First-principles data

K2HfS3 [Cmc2_1]
functional: r2SCAN+rVV10
net spin moment: 0.00 μB/atom

Ba2EuBiO6 [C2/m]
functional: PBEsol
PBEsol bandgap without the f bands for the valence state in the Hubbard-I approximation: 2.0 eV

WSeBr [F-43m]
functional: r2SCAN
net spin moment: 0.00 μB/atom

EuNbO2N [P4/mmm]
functional: r2SCAN
largest site-resolved magnetic moment: 6.69 μ_B
magnetization: 0.00 T
abs(P(EF)): 0.0 %
magnetic energy difference ΔE = E_other − EFM (lowest-energy other order): -10 meV per magnetic atom

Cd(NH3)(NH2)I [Cm]
functional: optB86b-vdW
net spin moment: 0.00 μB/atom

Ca6Ni16P7 [Fm-3m]
functional: r2SCAN
mean atomic volume: 13.2 Å³ per atom

RbCoO2 [P4/nmm]
functional: r2SCAN+rVV10
calculated density: 4.87 g/cm^3
energy relative to the most stable decomposition products: 31 meV/atom
cohesive energy of the solid: 4.33 eV atom⁻¹
measured: RbCoO2 (orthorhombic, Pbca): density 4.46 g/cm³ (powder, directly measured, not X-ray density)

Li2MgZn2 [P41212]
functional: r2SCAN
net spin moment: 0.00 μB/atom